First-principles data

Within ωB97M-V//r2SCAN+rVV10, the reaction HfH3* + F* + SiH4(g) → HfH4* + SiH3F(g) at a top Hf atom (originally bonded to 6 F; already out on the surface, 6.3 Å from its lattice site) on m-HfO₂(1̄11) fluorinated to 18.3 F per nm² (1.31 nm² supercell with the surface rebuilt) (remark: not checked against measurements; includes a rearrangement of the surface; the last uptake includes an O atom's return to its site; the surface has many rebuilt forms, and lower ones may exist; the surface is metastable, as it has a lower form) is found to have a ΔE_uptake of the ligand of 0.86 eV.
Within rev-vdW-DF2//r2SCAN+rVV10, the reaction Al(dmae)* + F* + Hdmae(g) → Al(dmae)2* + HF(g) (dmae = 2-dimethylaminoethoxide) at a top Al atom (originally bonded to 5 F) on α-AlF3(01-12) at its fivefold site (1.92 nm² cell) (remark: not checked against measurements; a state may be metastable) is found to have a ΔE_uptake of the ligand of -0.26 eV.